WC predicts that Ga₂Sc₂P₃N [I4/mmm, tetragonal] (remark: doubtful: it includes the strain energy of another functional's geometry) has an energy of mixing from GaScN2 and GaScP2 in the P4/mmm structure of 55.01 meV/atom. WC gives Ga2Sc2PN3 [I4/mmm] (remark: doubtful: it includes the strain energy of another functional's geometry) an energy of mixing from GaScN2 and GaScP2 in the P4/mmm structure of 169.5 meV/atom.